When a pair of neutral Li and Re atoms in vacuum (spin-polarized (unrestricted), lowest state found) is calculated with scalar-relativistic r²SCAN, the S² expectation value at an internuclear distance of 0.4 Å is 1.00, the S² expectation value at an internuclear distance of 0.45 Å is 1.00, the S² expectation value at an internuclear distance of 0.5 Å is 2.01, the S² expectation value at an internuclear distance of 0.6 Å is 2.02, the S² expectation value at an internuclear distance of 0.7 Å is 1.00 and the S² expectation value at an internuclear distance of 0.8 Å is 1.00.
When the reaction Hf(NMe2)4 → C8H23HfN4* + H* (by C-H scission; Hf(NMe2)4 = tetrakis(dimethylamido)hafnium) at a full inhibitor layer of pyridine (bound by pyridine → pyridine*; 2.5 per nm²), less one molecule per cell, on Ru (0001), bare (1.57 nm² supercell) is calculated with rev-vdW-DF2//r²SCAN+rVV10 (remark: not checked against measurements; other bonds change too; the inhibitors move aside, over an unknown barrier), the saddle-point energy relative to the isolated reactants is -0.70 eV, the activation energy from the adsorbed state is 0.30 eV, the ΔE‡ shift of the TS level by the inhibitor (inhibited − uninhibited, best site on each) is 2.13 eV and the ΔE_rxn (separated reactants → adsorbed products) is -1.16 eV.
We ran ωB97M-V/SMD//B3LYP-D4 on the first intermediate in the aqueous cleavage of the Si-N bond of Si(NH2)3-N(SiH3)2 (a cluster model of silicon nitride) by H3PO4 with H3O⁺ (3 further explicit waters, etchant at 1 mol/L, its parts already together, associative path; at this point: adduct) and found that its Si(central)–N(leaving) Wiberg index is 0.70, its IAO charge on the central Si atom is 1.73 e, its IAO charge on the leaving N is -1.33 e and its Wiberg bond order (WBO) of the new silicon–oxygen bond is 0.63.
When SrPt3Al2 (P6/mmm) is calculated with RPBE + Boltzmann transport (remark: the same calculation in r2SCAN missed its lab check; the lattice has imaginary phonons at 295 K in one or more functionals), the electron-phonon resistivity at 673 K along [100] is 67.2 μΩ cm, the phonon-limited electrical resistivity along c at 673 K is 13.2 μΩ cm and the direction-averaged phonon-limited resistivity at 673 K is 28.4 μΩ cm.
When an isolated [110] wire in vacuum, 1.2 nm in diameter, of PtAl (P213) (wire stoichiometry Al27Pt27, 54 atoms in the 1D unit cell) is calculated with r²SCAN, the average bond length change upon relaxation from the ideal cut is -1.2 % and the maximum transverse internuclear separation d_max in the wire is 11.1 angstrom.
When the aqueous cleavage of the Si-N bond of Si(NH2)3-NHSiH3 (a cluster model of silicon nitride) by F⁻ (3 further explicit waters, etchant at 1 mol/L, associative path) is calculated with LC-ωPBE-D3(BJ)/SMD//B3LYP-D4 (remark: this method missed its lab check; the change with temperature is unreliable; ωB97M-V's Si-N barriers are far below those from measured etch rates), the log10 of the reaction rate per bond in 1/s from the Eyring equation at 80 °C with 1 M etchant is -2.7.
When an O atom (bonded to 1 In, 1 Ga and 1 Zn; 2.97 Å from the defect) at an O vacancy holding one H (charge +1; as H on metal; the missing O was bonded to 2 In and 2 Zn; nearest metals Zn at 1.8 Å, In at 2.2 Å, Zn at 2.6 Å, In at 3.1 Å and Ga at 3.1 Å) in a-In–Ga–Zn–O with cation ratio In:Ga:Zn = 3:1:1 is calculated with r²SCAN (remark: such values missed their lab check; a learned potential made the glass), the ¹⁷O quadrupole coupling constant (C_Q) is 4.37 MHz and the electric-field-gradient (EFG) asymmetry η is 0.71.
We ran harmonic transition-state theory on rev-vdW-DF2 on the reaction AlH2(acac)* → AlH(acac)* + H* on Al/Rh-terminated RhAl(110) (acac: acetylacetonate) (remark: this method missed its lab check on barriers) and found that its decadic logarithm of the forward rate coefficient in s⁻¹ at 200 °C is 13.0, its decadic logarithm of the forward rate coefficient in s⁻¹ at 300 °C is 13.1, its decadic logarithm of the forward rate coefficient in s⁻¹ at 400 °C is 13.1, its base-10 logarithm of the per-site reverse rate constant in s⁻¹ at 300 °C and unit coverages is 12.6 and its log10 of the fraction of gas-phase collisions with the surface that lead to reaction at 300 °C is 0.0.
We ran LAK on r²SCAN geometries on an O atom (of a hydroxyl; neighbours Zn at 2.09 Å (which has 4 O), Zn at 2.10 Å (4 O), In at 2.21 Å (5 O); H at 0.983 Å; 0.98 Å from the defect) at an O vacancy holding two H (charge +2; as one H on metal and a hydroxyl; the missing O was bonded to 3 In and 1 Ga; nearest metals Ga at 1.8 Å, In at 2.3 Å, In at 2.3 Å, In at 2.3 Å and In at 3.5 Å) in a-In–Ga–Zn–O with cation ratio In:Ga:Zn = 5:1:3 (remark: such values missed their lab check; a learned potential made the glass) and found that its ¹⁷O quadrupole coupling constant (C_Q) is -5.53 MHz and its electric-field-gradient (EFG) asymmetry η is 0.65.
When a suspended (100)-oriented film, 0.76 nm in thickness, of elemental rhodium (Rh) (Fm-3m) (slab of 4 atomic layers, ordered Cl adlayer (6.9 atoms/nm²) on the top surface, 300 K, transport along [011], projected onto atomic spheres) is calculated with r²SCAN, the fraction of the ballistic conductance carried by the adsorbed Cl atoms is 1.7 %, the relative contribution of atomic layer 1 from the top to the ballistic conductance is 24.8 %, the relative contribution of atomic layer 2 from the top to the ballistic conductance is 21.5 %, the relative contribution of atomic layer 3 from the top to the ballistic conductance is 22.9 % and the relative contribution of atomic layer 4 from the top to the ballistic conductance is 29.1 %.
When the band of the Si-H stretch of SiH bonded to Ge and two Si (one mode per cell) at the reacting site before the step H* + H* → H2(g) (at the two atoms of one dimer (Si-H and Ge-H)) on otherwise clean Si(001)-(2×1) surface (cell area 2.4 nm²) is calculated with rev-vdW-DF2, the harmonic frequency ω is 2092 cm-1.
When a Ni substitutional (Ni_Co) in hcp cobalt metal is calculated with GGA-PBEsol (remark: the same calculation in RPBE missed its lab check), the V_rel is 0.0 Å³, the rate of change of formation energy with (001) in-plane biaxial tensile strain is -5 meV/% and the ∂E_form/∂ε for [100] uniaxial loading with free lateral relaxation, tensile strain positive is -1 meV/%.